1. Y4Ag (space group I4/m), Au_Ag, 1 in 5: HSE06 D(E) averaged from about 0.4 eV below to about 0.4 eV above E_F 1.012 states/eV per atom
2. KInP (space group P-1): PBEsol (remark: doubtful: it relaxed to a cell whose proportions differ from the given one's by over 8%) average volume per atom 28.4 A^3/atom
3. ScZn2SbO6 (space group R3), O_i^×, 40-atom cell, from the pure elements: r2SCAN E_f 1.94 eV
4. Pd3S8 (space group R-3), P_S (4-fold site), 1 in 24: r2SCAN a 8.371 Å, c-axis length 9.920 Å, average distance from the impurity site to its closest neighbour 2.067 Å, relative change in volume per atom -0.367 %
5. WRu12 (001) surface (space group Im-3), 7.1 Å film: PET-OMat-S (machine-learned potential) γ_surf 2.69 J m⁻²
6. Pt2Ni2GeSi (space group P4mm), Ni_Si^×, 24-atom cell: PBEsol D(E) averaged from about 0.4 eV below to about 0.4 eV above E_F 0.535 states/eV per atom, spin polarisation near the Fermi level -25.29 %, net spin magnetic moment per cell 1.372 μB, largest on-site spin moment 0.682 μB
7. Cs2PoI6 (111) surface (space group Fm-3m), 13.5 Å film: PBEsol VBM depth below vacuum 5.75 eV
8. Cd5Hg2ZnS8 (space group P1), neutral Hg-on-Cd antisite (site 3 of 5), 32-atom cell: HISS computed largest gap near E_F 2.091 eV, computed energy separation between the highest filled and lowest empty states 2.091 eV
9. Ti2Pt2NiCuAl2 (space group P-4m2): AM05 D(E) averaged from about 0.4 eV below to about 0.4 eV above E_F 0.625 states/eV per atom
10. MoPd12 (space group Im-3): BEEF-vdW D(E) averaged from about 0.4 eV below to about 0.4 eV above E_F 1.206 states/eV per atom
11. WC-type RuB: HSE06 D(E) averaged from about 0.4 eV below to about 0.4 eV above E_F 0.208 states/eV per atom
12. Mg8Au3Sn2 (space group Cmmm): MACE-MPA-0 (machine-learned potential) bulk modulus K 46 GPa
13. BaCa3Al8 (space group R3m): mBEEF D(E) averaged from about 0.4 eV below to about 0.4 eV above E_F 0.485 states/eV per atom
14. Ti6C3S2 (space group C2/m): HSE06 computed bandgap energy 0.00 eV
15. Hf4SnSe8Te2 (space group P3m1), Sb_Te (site 1 of 2), 1 in 6: rev-vdW-DF2 D(E) averaged from about 0.4 eV below to about 0.4 eV above E_F 0.173 states/eV per atom
16. Ir5Rh4 (space group Immm), (001) surface, 11.4 Å film: r2SCAN computed bandgap energy 0.00 eV
17. ScAgGe (space group P-6m2): r2SCAN D(E) averaged from about 0.4 eV below to about 0.4 eV above E_F 0.326 states/eV per atom
18. Ca4Ag2InGa (space group R-3m), Zn_Ga, 1 in 4: r2SCAN+SOC (remark: doubtful: it includes the strain energy of another functional's geometry) substitution energy E_sub 0.53 eV
19. Pb8Se3S3Te2 (space group F222): HSE06 theoretical density 7.849 g/cc, average nearest-neighbor distance ⟨d_NN⟩ 3.043 Å, a 8.743 Å, lattice parameter b 12.39 Å, c-axis length 17.55 Å, mean Se–neighbor distance (6 nearest neighbors) 3.079 Å
20. TaV4Mo5 (space group P4/mmm): PET-MAD-S 1.6 (machine-learned potential) bulk modulus K 174 GPa
21. Mg4Au5Cu (space group P4/mmm), Mn_Mg (14-fold site), 12.5% Mn: r2SCAN D(E) averaged from about 0.4 eV below to about 0.4 eV above E_F 0.275 states/eV per atom, spin polarisation near the Fermi level -7.67 %, net spin magnetic moment per cell 4.361 μB, largest on-site spin moment 4.301 μB
22. Mn2FeSn3 (space group Cmmm), Al_Sn (site 1 of 2), 1 in 18: r2SCAN substitution energy E_sub 0.11 eV
23. Ge4SSe3 (space group P2_1), Sb_Ge (site 4 of 4), 1 in 16: r2SCAN+rVV10 substitution energy E_sub 0.83 eV
24. beta-Ti3Au: rMS-RPBEl D(E) averaged from about 0.4 eV below to about 0.4 eV above E_F 1.027 states/eV per atom
25. ZrVAg (space group P4/nmm), W_V, 1 in 8: r2SCAN D(E) averaged from about 0.4 eV below to about 0.4 eV above E_F 0.834 states/eV per atom
26. Ba2Pb6Se5S3 (space group I4/mmm): PBEsol formation enthalpy -0.90 eV/atom
27. Ga3TeSeS, Al_Ga (next to 1 Ga, 1 S and 2 Te) in a sheet, 5.56% Al: MVS (remark: doubtful) electron affinity χ 3.47 eV
28. Zr6NO (space group R-3), S substituting for N, 1 in 4: mBEEF D(E) averaged from about 0.4 eV below to about 0.4 eV above E_F 0.598 states/eV per atom
29. CdHgZn3Te5 (space group R3m): r2SCAN+D4 formation enthalpy -0.45 eV/atom
30. CsTiTeSe (space group Cc): r2SCAN formation enthalpy -1.30 eV/atom
31. MgGd3AlS7 (space group P6_3): PBEsol+SOC (remark: doubtful) largest on-site spin moment 6.733 μB, largest orbital moment magnitude on any atom 0.034 μB
32. CuSiO3 (space group Pmma), Mg_Si, 25% Mg: LDA+U (remark: not the ground state) net spin magnetic moment per cell 2.038 μB, largest on-site spin moment 0.469 μB